DFT results

rev-vdW-DF2 predicts that HI/Ru(0001) (remark: this method missed its lab check; some starts fell apart, so it may be short-lived) has an adsorption energy E<sub>ads</sub> (negative = bound) of -0.78 eV.